Simulation summary

r2SCAN run on a-InGaZnO4 cooled at a rate of 270 × 10¹² K/s, O atom (bonded to 2 In and 1 Zn; 3.57 Å from the defect) at interstitial H (charge -1; as a hydroxyl; nearest metals Ga at 2.5 Å, Zn at 2.6 Å, Ga at 2.6 Å, In at 2.8 Å and Ga at 3.0 Å) (remark: such values missed their lab check; a learned potential made the glass; metals trap two of the electrons, and in HSE06 such forms are almost never as stable as charge +1; includes a lasting rearrangement of the glass) finished: nuclear quadrupole coupling constant C_Q of ¹⁷O = 5.93 MHz, quadrupolar asymmetry parameter ηQ = 0.70
r2SCAN-D4//ωB97X-D3(BJ) run on the gas-phase dissociative electron attachment e⁻ + WCl5(OiPr) → WCl5⁻ + OiPr (remark: not checked against measurements) finished: thermodynamic threshold energy at 0 K = -0.04 eV
transition-state theory on ωB97M-V//PBE0-D3(BJ) with Lindemann falloff run on gas-phase reaction Ti(N(CH3)2)2Cl2 → Ti(CH3NCH2)Cl2 + HN(CH3)2 (remark: this method missed its lab check on main-group rates; the saddle lies below the separated products) finished: log10 k (s⁻¹) at 300 °C in 100 Pa N2 = -2.4
ωB97M-V//ωB97X-D3(BJ) run on reaction SiO(OH)(g) + e⁻ → SiO⁺(g) + OH(g) + 2e⁻ (remark: not checked against measurements) finished: thermodynamic threshold energy at 0 K = 13.98 eV
PBE0-D3(BJ) run on gaseous [Ba(OtBu)2]2 finished: permanent electric dipole moment = 8.29 D, HOMO energy level = -5.69 eV, theoretical HOMO-LUMO energy gap = 4.63 eV, zero point energy = 1304.9 kJ/mol, standard molar entropy at 298 K = 858 J/(mol K), calculated harmonic wavenumber of the strongest IR absorption band = 3115 1/cm
HSE06 on r2SCAN geometries run on tungsten disulphide, primary knock-on sulfur atom, 2H polytype, bonded to 3 W, 150-atom cell at 0 K, at r2SCAN+rVV10's lattice, kicked about 3° off the line of one of its bonds, away from that neighbour, 98° from pointing at a bonded neighbour, 133° from the c axis, on a line that passes 0.3 Å from the S atom 4.8 Å ahead, one trajectory after a recoil of 9.95 eV (remark: not checked against measurements) finished: excess energy of the relaxed damaged cell over the undamaged cell = 6.59 eV
optB88-vdW//rev-vdW-DF2 run on SiF2I* dissociation into SiF2* and I* on the Si-terminated C49-TiSi2(021) surface (a < c < b) (remark: the same calculation in rev-vdW-DF2 missed its lab check; a pose with a barely broken bond is lower; the surface itself rearranges; an earlier saddle may be higher) finished: forward activation barrier from the adsorbed reactant = 0.12 eV
r2SCAN+rVV10 run on a single Mo adatom on bare GaAs(110) (remark: functionals disagree on its spin) finished: shortest adatom–Ga bond length at the saddle point of the hop with the lowest activation energy = 2.53 Å, saddle-point height over the outermost atom of the clean surface, lowest-energy hopping path = 0.08 Å, atoms-in-molecules (AIM) charge at the saddle point of the minimum-barrier hop = 0.58 e, unsigned Hirshfeld spin moment of the adatom in the transition state for the easiest hop = 3.41 Bohr magnetons
rev-vdW-DF2 run on surface reaction MoO2Cl2_ads → MoO2Cl_ads + Cl_ads on Mo(110) with 7.1 × 10¹⁴ cm⁻² of preadsorbed NH, 1.12 nm² cell (remark: this method missed its lab check on clean surfaces' barriers; the layer has a lower arrangement that the search missed; the layer rearranges into a higher form than its reference, and a lower one may exist; the search may have missed a lower arrangement of the layer) finished: transition-state level on the energy profile, with the gas-phase reactant as zero = -4.16 eV, ΔΔE_TS (covered − clean, each vs. gas phase) = 0.33 eV
ωB97M-V//ωB97X-D3(BJ) run on gaseous SiH3(OCH2CF3), name: (2,2,2-trifluoroethoxy)silane (remark: not checked against measurements) finished: IP_vert = 11.13 eV, adiabatic ionization energy (cation is a weakly bound complex of fragments) = 10.35 eV
r2SCAN+rVV10 run on SiO2 (amorphous, dried, strained and exposed Si sites, 1.4 free OH/nm²), gain peak (mostly the antisymmetric Si-O stretch of O bonded to two Si) in the infrared difference spectrum (after less before, reacting groups only, field normal to the surface, 20 cm-1 line width) of the step O-H* + SiMe3(NMe2) → O-SiMe3* + HNMe2, 1.5 nm² cell (remark: such values missed their lab check in r2SCAN+rVV10; one small patch, and a learned potential made the glass; the product may have lower forms) finished: harm. freq. = 1140 1/cm
rev-vdW-DF2 on r2SCAN+rVV10 geometries run on hydrogenated amorphous silicon carbonitride (SiCN:H) with 39% H (modelled as Si36N22C28H54), reaction Si-C + H2 → Si-H + H-C of one molecule with one Si-C bond, at one 1.85 Å bond picked as typical, with the attacked Si bonded to 1 H, 1 N and 2 C, and the leaving C to 1 H and 3 Si at angles of 106°, 110° and 116° to the bond (remark: the same calculation in r2SCAN+rVV10 missed its lab check on reaction energies; the glass is a bond-switching model) finished: energy of the product minus that of the free molecule plus the empty glass = 1.54 eV